Calculated properties

## PtZnGe (space group F-43m, #216)
r2SCAN meta-GGA results
magnetization M: 0.0 Bohr magnetons per atom

## LaYAs₄ (space group Cc, #9)
r2SCAN+rVV10 results
magnetization M: 0.0 Bohr magnetons per atom

## Na2CO3 (space group Cc)
r2SCAN meta-GGA results
magnetization M: 0.0 Bohr magnetons per atom

## AgBiS₂ (silver bismuth sulfide) (space group P4/nmm, #129)
r2SCAN meta-GGA results
magnetization M: 0.0 Bohr magnetons per atom